DFT results

[PET-OMAD-S (machine-learned potential)] GaAl3N4 (Pm), Sc substituting for Al (site 2 of 6), 1 in 12: ΔE_sub = 0.0 eV
[PBE+D3(BJ)] CuGaSSe (Cc), I substituting for S, under +0.75% of biaxial strain in the (001) plane ({001} on the underlying tetragonal axes), 1 in 8 (remark: doubtful: it includes the strain energy of another functional's geometry): ΔE_sub = 1.9 eV